First-principles data

According to LDA on r2SCAN+rVV10 geometries, a proton bound to O at the head-to-tail 90° domain wall on (101) in tetragonal PbTiO3 (charge +1, defect at (0.5, 0.5, 0) of the non-polar parent's cell, one defect per 89 Å² of wall) (remark: not checked against measurements; the periodic cell distorts the wall's potential step; uncorrected for its images' field, which can attract the wall) has a binding energy to the wall (positive if they attract) of 0.137 eV and a size of its energy difference between the two domains of 0.027 eV.
According to r2SCAN-D4//ωB97X-D3(BJ), the gas-phase reaction Mo(CO)5 + HOSiH2OSiH2OH → MoH(OSiH2OSiH2OH)(CO)5 (second reactant: a molecular model of a pair of neighbouring silanols; surface modeled: silica) (remark: not checked against measurements; a proton relay through the neighboring OH wasn't searched, and can be far lower) has an activation enthalpy at 298 K (from separated reactants, singlet path) of 60.9 kJ/mol.
At the DFT (LDA) level, Mg-Sn co-doped wurtzite AlN with 8.33% Mg and 8.33% Sn on the cation sites (0 GPa, Al$_{40}$Mg$_{4}$Sn$_{4}$N$_{48}$ quasirandom supercell, single configuration, one polar domain) (remark: the same calculation in r2SCAN+rVV10 missed its lab check) shows a piezoelectric constant d33 of 7.5 pm/V, a piezoelectric constant d31 of -3.1 pm/V, a piezoelectric constant d15 of -3.9 pm/V and a piezoelectric constant d33,f of a clamped film (along c) of 5.40 pm/V.
According to DFT (r2SCAN), InAs (F-43m) with B replacing 3.12% of the In atoms (5.6×10²⁰ cm⁻³) (ordered neutral dopants, r2SCAN+rVV10 lattice parameters of the pristine host, spin-orbit coupling neglected) (remark: the same calculation in HSE06 missed its lab check) has a calculated change in the band gap on doping (between the host-like band edges) of -0.114 eV.
At the r2SCAN+rVV10 + transition-state theory with a kT/h prefactor level, a regular Al-O bond near the interface of Al2O3 on As-terminated In0.5Ga0.5As(001) (1.0 Å into the amorphous Al2O3 from interface 1, the upper As-terminated (001) face of In0.5Ga0.5As against Al2O3, total charge 0, reaction: Al-O + H2O → Al-OH + H-O) (remark: one path at one site in one model; the bonds that change differ from those named; the reactants have a lower arrangement; not checked against measurements) shows a log10 of the zero-point-corrected forward rate per second (at 125 °C) of 1.9 and a log10 of the zero-point-corrected forward rate per second (at 400 °C) of 6.6.
At the RPBE//r2SCAN+rVV10 level, the etch step (*O)3SiF + NH3(g) → (*O)2SiF(NH2) + *OH (NH3 breaking the Si-O back bond) on amorphous SiO2 with 4.1 OH per nm² (at the Si that starts bonded to F at 1.58, O at 1.60, O at 1.61 and O at 1.63 Å, whose 1.61 Å bond breaks, 1.45 nm² cell) (remark: not checked against measurements; one patch of a glass that a learned potential made; one site of one small amorphous model; the reference surface relaxed to a lower form; the surface is metastable, as it has a lower form) shows an adsorption energy before reaction (negative if bound) of -0.31 eV, a reaction energy (from the separated reactants to the product) of -0.51 eV and a reaction energy (from the separated reactants to the product, at the best site found) of -0.56 eV.
At the r2SCAN+rVV10 level, the reaction Hf(NMe2)4 → Hf(NMe2)3* + NMe2* (Hf(NMe2)4 = tetrakis(dimethylamido)hafnium) on amorphous InGaZnO$_{4}$ with 6.9×10¹⁴ OH/cm² (slab cell with a surface area of 1.16 nm²) (remark: crowded by its periodic images; one patch of a glass that a learned potential made; the saddle may be that of another motion; the slab has a lower form) shows a Bader charge of the reacting O atom at the transition state of -1.29 e, a Bader charge of the reacting Ga atom at the transition state of 1.92 e, a Bader charge of the reacting Hf atom at the transition state of 2.53 e and a Bader charge of the reacting N atom at the transition state of -1.26 e.
According to PBEsol ΔSCF on HSE06 geometries, the mean line of the regular O atoms inside the amorphous SiO2 in a stack of Si(001)–SiO$_{2}$ interface model 3 (remark: one small model of the interface) has a core-level O 1s binding energy (from the valence band maximum of Si, calibrated to one measured line) of 532.79 eV.
At the CCSD(T)//ωB97X-D3(BJ) level, the gas-phase dissociative ionization e⁻ + TaHF → TaH⁺ + F + 2 e⁻ (remark: not checked against measurements; a ground state's spin is unsure) shows a thermochemical threshold energy at 0 K of 13.62 eV.
According to LAK with a full core hole on r2SCAN geometries, an O atom (neighbours In at 2.13 Å (which has 7 O), In at 2.14 Å (5 O), In at 2.16 Å (6 O), In at 2.32 Å (6 O)) in amorphous ternary oxide containing indium and gallium in a mole ratio of 3 to 1 (pristine, quenched model 1, 1 eV broadening, energies calibrated against the measured ZnO peak) (remark: not checked against measurements; a learned potential made the glass) has a peak cross-section of the O K-edge absorption (1st of 3 peaks) of 0.97 Mb, a peak cross-section of the O K-edge absorption (2nd of 3 peaks) of 0.75 Mb and a peak cross-section of the O K-edge absorption (3rd of 3 peaks) of 0.93 Mb.
According to PBE0-D3(BJ) on r2SCAN+rVV10 geometries, one Ar atom in hydrogenated amorphous silicon nitride (SiN:H) with 20% H (modelled as Si44N62H26) (at one cell's bottleneck, in a ring of 9 Si and 9 N atoms, centred 1.69 Å from the nearest atom of the undisturbed glass, closest contact Ar to H 2.23 Å) (remark: not checked against measurements; the glass is a bond-switching model) has a barrier to permeation (highest point of the easiest path through the glass, relative to the free gas) of 1.45 eV and a barrier to diffusion (highest point of the easiest path through the glass, relative to the lowest site) of 1.75 eV.
At the HSE06//r2SCAN+rVV10 level, the reaction HF(g) → HF(surface, split or whole) on surface formed by adsorbing HF on bare MgO(100) at an areal density of 0.7 nm⁻² (A = 1.41 nm² per surface cell) (remark: not checked against measurements) shows a mean reaction energy (from zero up to this coverage) of -0.96 eV.
According to PBE0-D3(BJ)/SMD//B3LYP-D4, the NH$_{3}$-assisted Si-Ge hydrolysis step in aqueous etching of SiGe (modeled by the Si(GeH$_{3}$)(OH)$_{2}$-GeH$_{3}$ cluster) (3 additional explicit H₂O, etchant at 1 mol L⁻¹, associative reaction path) (remark: this method missed its lab check) has a Gibbs energy of the reactant complex relative to the separated reactants (25 °C) of 2.3 kJ/mol, a Gibbs energy of the first intermediate relative to the separated reactants (adduct, 25 °C) of 57.2 kJ/mol, a Gibbs energy of the second intermediate relative to the separated reactants (with the bond broken and a new group on the center, 25 °C) of -2.0 kJ/mol, a Gibbs energy of the third transition state relative to the separated reactants (H transfer, 25 °C) of 12.0 kJ/mol and a Gibbs energy of the product complex relative to the separated reactants (25 °C) of -70.2 kJ/mol.
According to DLPNO-CCSD(T)/CBS//B3LYP-D4 plus ωB97M-V/SMD solvation with no outer waters and a literature proton hydration energy, the reaction [TiOCl$_{2}$(OH)$_{2}$]²⁻ + Cl⁻ + H⁺ ⇌ [TiOCl$_{3}$(OH)]²⁻ + H$_{2}$O in aqueous solution (remark: not checked against measurements, and ωB97M-V/SMD's mean absolute error on binding constants is 8.1 log units) has a log10 of the equilibrium constant at 25 °C of 12.8.
According to DD-PBE0 on r2SCAN+rVV10 geometries, (Sr + Ta)-doped rutile TiO$_{2}$ (8-f.u. cell, Ti sites substituted with 1 Sr and 2 Ta) (most stable configuration found, cell and ions fully relaxed, Cm symmetry) (remark: not checked against measurements) has a calculated band gap of 3.99 eV.
At the DD-r2SCAN level, an aluminum-site vacancy in α-aluminum(III) oxide in R$\bar{3}$c (μ$_{tot}$(q = -1) = 2 μB, μ$_{tot}$(q = -2) = 1 μB, q = -1 in a metastable atomic configuration) (remark: such values missed their lab check) shows an emission width at 0 K (electron capture at charge -1) of 0.84 eV and an emission width at 0 K (hole capture at charge -2) of 0.76 eV.
According to DFT (PBEsol), Mn substituting for Si at the coincidence interface of Si-terminated CoSi2(111) with β-Si3N4(0001) (one solute atom per 0.49 nm², matched at 4:1 surface cells, rotated by 0°, Si3N4 strained by -1.2% and -1.2%) (remark: not checked against measurements; an idealized interface, with no sites tried inside the Si3N4) has a segregation energy from a substitutional site in bulk CoSi2 (negative if bound) (most stable site) of -0.23 eV.
At the CCSD(T)//PBE0-D3(BJ) level, the gas-phase reaction Ga(NMe2)2 → Ga(NMe2) + NMe2 (remark: not checked against measurements) shows a bond dissociation enthalpy at 298 K of 100.7 kJ/mol.
At the r2SCAN ΔSCF on r2SCAN+rVV10 geometries level, a Cl atom (in Cl2P; bonded to P) of reacted PCl3 (split into Cl2P (on Ni and Si) and Cl (on Si)) on bare NiSi(010), in the setting Pnma, whose b is the shortest axis (coverage 0.89 per nm²) (remark: not checked against measurements; the thin slab distorts; the surface is metastable, as it has a lower form; other products may be lower) shows a core-level Cl 2p3/2 binding-energy shift (relative to Cl bonded to P in gaseous PCl3, after adding the adsorbate-free surface's work function) of -2.63 eV, an initial-state part of the Cl 2p3/2 shift (relative to Cl bonded to P in gaseous PCl3, after adding the adsorbate-free surface's work function) of 0.04 eV and a final-state (screening) part of the Cl 2p3/2 shift (relative to Cl bonded to P in gaseous PCl3, after adding the adsorbate-free surface's work function) of -2.67 eV.
At the DD-r2SCAN level, F on O's site next to Ti on Hf's site in monoclinic HfO2 in P21/c (in its lowest form at each charge) (remark: the supercell may bias an open shell's anisotropy; not checked against measurements) shows a slope of the formation energy with tensile biaxial strain in the (001) plane (charge -1, Fermi level at the valence band top) of -39 meV/% and a slope of the formation energy with tensile strain under uniaxial stress along [100] (charge -1, Fermi level at the valence band top) of -76 meV/%.
According to DFT (PBEsol), Ca-Hf co-doped wurtzite GaN with 8.33% Ca and 8.33% Hf on the cation sites ((0001) film, biaxial strain ε = 0%, one Ga$_{40}$Ca$_{4}$Hf$_{4}$N$_{48}$ quasirandom cell, no domain walls) (remark: the same calculation in r2SCAN+rVV10 missed its lab check) has a piezoelectric constant d33,f of a clamped film (along its normal) of 3.90 pm/V.
According to scalar-relativistic r2SCAN, a single gas-phase pair of neutral Nb atoms (lowest-energy electronic solution found, head-on encounter, energy as E$_{CM}$) (remark: not checked against measurements) has a distance of closest approach (at 1 eV) of 1.658 Å, a distance of closest approach (at 3 eV) of 1.609 Å, a distance of closest approach (at 10 eV) of 1.494 Å, a distance of closest approach (at 30 eV) of 1.336 Å, a distance of closest approach (at 100 eV) of 1.117 Å and a distance of closest approach (at 300 eV) of 0.903 Å.
At the scalar-relativistic r2SCAN level, an isolated neutral Sr–Xe atom pair (state: lowest found, energy reference: free atoms) (remark: not checked against measurements) shows an interaction energy (0.35 Å apart) of 8083.8 eV, an interaction energy (0.4 Å apart) of 5545.8 eV, an interaction energy (0.45 Å apart) of 3958.6 eV, an interaction energy (0.5 Å apart) of 2937.0 eV, an interaction energy (0.6 Å apart) of 1716.3 eV and an interaction energy (0.7 Å apart) of 1023.1 eV.
According to r2SCAN+rVV10, Pca2₁ ZrO$_{2}$ with 6.25% Ti on the cation sites (lattice-matched to the polar phase's (111) plane under +1% biaxial strain, own minimum-energy orientation, cation disorder from a single Zr$_{30}$Ti$_{2}$O$_{64}$ SQS) (remark: not checked against measurements) has a calculated band gap (counting any defect levels) of 3.43 eV.